DFT results

| crystal | system | theory | remark | optical effective mass of electrons m*_opt [m_e] | ωp (unscreened) [eV] |
|---|---|---|---|---|---|
| heavily Si-doped γ-InSe (R3m), [Si] = 3.4×10²⁰ cm⁻³ (2% of In sites) | bulk layered host, neutral dopants in periodic supercell geometry at the site neighboring 3 Se and 1 In (bottom half of the layer in z), lattice held at undoped r2SCAN+rVV10 values, site sym. 3m, w/o SOC | r2SCAN on r2SCAN+rVV10 geometries | the same calculation in HSE06 missed its lab check; another form is close in energy, and other methods may prefer it; the sampled k-points may miss some valleys | 0.337 | 1.18 |
| Ge-doped ZnO (P63mc, 2.08% of Zn sites substituted, 8.8×10²⁰ cm⁻³) | neutral dopants in a periodic supercell, lattice constants fixed at the undoped r2SCAN values, 3m site symmetry, without SOC | LAK on r2SCAN geometries | the same calculation in HSE06 missed its lab check | 0.524 | 2.16 |
| P63mc ZnO containing 1.2×10²¹ cm⁻³ of Ge_Zn substitutional defects (2.78% of Zn sites) | neutral dopants in a periodic supercell, lattice constants fixed at the undoped r2SCAN values, 3m site symmetry, without SOC | r2SCAN meta-GGA | the same calculation in HSE06 missed its lab check; another form is close in energy, and other methods may prefer it | 0.574 | 2.38 |
| InSb:Se (F-43m, N_Se = 2.3×10²⁰ cm⁻³, 1.56% of Sb sites) | periodically arranged neutral impurities, cell dimensions from r2SCAN+rVV10 for the undoped crystal, no spin-orbit interaction | LAK on r2SCAN geometries | the same calculation in HSE06 missed its lab check; the band is ill-defined at some k-points; the sampled k-points may miss some valleys | 0.167 | 1.36 |
| O-doped AlN (P63mc, 1.39% of N sites substituted, 6.7×10²⁰ cm⁻³) | regularly spaced neutral dopants, constrained to the pristine r2SCAN cell, no SO coupling | r2SCAN meta-GGA | the same calculation in HSE06 missed its lab check; the sampled k-points may miss some valleys | 0.571 | 1.27 |